According to HISS, a vacancy on the Si sublattice near the nitrided SiO2/4H-SiC interface on the polar faces (3.2 Å into the 4H-SiC from interface 1, the Si face, (0001), of 4H-SiC against nitrided SiO2, at a site bonded to 4 C) (remark: one site in one model; one charge is only metastable; the same calculation in HSE06 missed its lab check) has a transition level above valence band of 4H-SiC (-3/-4) of 3.72 eV.